Calculations on the decomposition of surface-bound CH3NHCH to surface-bound CH3NHC and hydrogen adatom on Ru(0001) with optB88-vdW//rev-vdW-DF2 (remark: not checked against measurements) yield a reaction energy E_rxn, non-interacting separate adsorbates of -0.53 eV.